Computed values

r2SCAN meta-GGA gives Zr2AlSi2 in P4/mbm, no. 127 a current spin polarization (I_maj − I_min)/(I_maj + I_min) of 0.00 %, a minimum directional plasma frequency of 3.28 eV, a highest Drude plasma frequency along any direction of 4.00 eV, a resistivity–mean free path product of 14.4 10⁻¹⁶ Ω m², a minimum ρλ over the transport axes of 12.8 10⁻¹⁶ Ω m² and a ρλ along the worst axis of 19.4 10⁻¹⁶ Ω m².
r2SCAN meta-GGA gives the (11-20) facet of Ba3SeO6 in R-3, no. 148 a surface energy γ of 0.62 J/m^2.
r2SCAN+rVV10 gives ThCoSn in P-62m, no. 189 an average volume per atom of 20.8 Å³ per atom.
TASK predicts that Y2O2Se in P-3m1, no. 164 has an excess of the minimum direct energy gap over Eg (DFT, TASK functional) of 0.53 eV.
r2SCAN+rVV10 gives InGa3O6 in P-1 a bulk modulus B of 168 GPa.
Boltzmann equation in r2SCAN gives SrTa2O6 in Pnma, no. 62 a wave-like tunneling fraction of the lattice thermal conductivity at 300 K from the Boltzmann transport equation with r2SCAN of 10.85 % and a mean relative spectral width of the phonon modes at 300 K from Boltzmann transport theory at the r²SCAN level of 2.05 %.
r2SCAN meta-GGA gives Gd2Mo3O12 in P-421m, no. 113 a bulk modulus B of 62 GPa.
r2SCAN meta-GGA gives V2GaC in P63/mmc a modulus of rigidity of 133 GPa and a modulus of elasticity in tension of 322 GPa.
AMSET without the carriers' screening of phonons (r2SCAN's bands fitted to HSE06's, with spin-orbit coupling) predicts that CuBeGaSe3 in Cm, no. 8 has a fraction of electron scattering due to polar phonons in the pure crystal at 600 K of 90 %, a thermoelectric power factor (PF) anisotropy ratio, best/worst axis, with electron doping optimised for the best axis (AMSET, T = 600 K) of 4.1, an AMSET power factor at 600 K and optimal electron doping along the most favourable axis of 21.5 μW/(cm K²), an AMSET n-type conductivity at 600 K for n = 10¹⁹ cm⁻³ of 149 S/cm and an electron mobility at n = 10¹⁹ cm⁻³ and 600 K (AMSET) of 93 cm2/V·s.
r2SCAN's bands fitted to HSE06's (with spin-orbit coupling) gives Nb2Ni3Se8 in Pbam, no. 55 a HSE06+SOC band gap of the bands used of 0.63 eV.
strained cells' levels (r2SCAN, without spin-orbit coupling) gives Y4Al4O11 in P1, no. 1 a CBM deformation potential E_def of 2.3 eV.
r2SCAN meta-GGA gives CdGaSbS in Pmn21, no. 31 an average volume per atom of 27.1 Å³ per atom.
r2SCAN meta-GGA gives Na2PdSe2 in Cmc21, no. 36 an enthalpy of formation of -0.95 eV atom⁻¹.
r2SCAN, with independent particles predicts that PdAuTe4 in P2/m, no. 10 has a 193 nm k value of the film of 1.48 and a real part of the film's complex refractive index at 193 nm of 1.46.
r2SCAN+rVV10 predicts that Ba10Ge7O3 in P-6m2, no. 187 has an Ep,mid/Ep,max of the three principal plasma energies of 0.67, a solar absorptivity of a planar surface of 66 %, a visible light transmission (VLT) at 200 nm film thickness of 0.00 %, a plasmonic FOM (−Re ε/Im ε) at 555 nm of 0.00, a reflectance (555 nm) of 34 % and a ΔR between polarizations at 555 nm of 7 points.
r2SCAN+U gives Mg7NiO8 in P4/mmm a modulus of rigidity of 132 GPa and a modulus of elasticity in tension of 315 GPa.
HSE06 hybrid DFT predicts that Y2CS in R-3m, no. 166 has an enthalpy of formation of -1.46 eV atom⁻¹.
r2SCAN meta-GGA gives TiW7 in P4/mmm, no. 123 a modulus of rigidity of 134 GPa and a modulus of elasticity in tension of 348 GPa.
r2SCAN meta-GGA gives YAlTeO6 in P-31c, no. 163 a lattice thermal conductivity along the a axis at 300 K from the Boltzmann transport equation with r2SCAN of 12.63 W/mK, a lattice thermal conductivity along the b axis at 300 K (BTE, r2SCAN) of 12.63 W/mK, a c-axis phonon thermal conductivity κph at T = 300 K (Boltzmann transport equation, r²SCAN meta-GGA) of 9.92 W/mK, a r2SCAN BTE mean free path Λ50 at 50% thermal conductivity accumulation at 300 K of 46.0 nm, an isotopically pure average lattice thermal conductivity at 300 K (r2SCAN, BTE) of 11.83 W/mK and a Γ_4ph/Γ_total of heat-carrying phonons at 300 K (r2SCAN, BTE) of 2.2 %.
r2SCAN+rVV10 predicts that Dy2GeBr2 in P-3m1, no. 164 has a ρ of 6.48 g/cc and an E_hull (compound itself excluded from the hull) of -73 meV/atom.
r2SCAN meta-GGA gives BiCu3Mn4O12 in Im-3, no. 204 a ρ of 6.99 g/cc, an E_hull (compound itself excluded from the hull) of 18 meV/atom, an energy of cohesion of 4.61 eV atom⁻¹ and a DOS(EF) of 0.20 per eV per atom.
r2SCAN, from the Fermi surface predicts that Ni4GeSi3 in P21/m, no. 11 has a mean free-carrier plasma frequency ωpl of 5.22 eV.
r2SCAN+rVV10 gives X2-Sc2SiO5 in C2/c, no. 15 a modulus of rigidity of 66 GPa and a modulus of elasticity in tension of 168 GPa.
r2SCAN meta-GGA gives Zn3CrN4 in Pmn21, no. 31 an enthalpy of formation of -0.27 eV atom⁻¹.